- Si(110) covered with hydrogen except at the reacting site, band of the bend of SiH bonded to three Si (4 modes per cell) at the reacting site after the step SbH3(g) → SbH2* + H* (at two bonded surface atoms (bare Si and bare Si)), cell area 1.3 nm²: DFT (PBEsol) (remark: not checked against measurements; the product may have lower forms) surface-normal component of the infrared intensity per cell 1.5 km/mol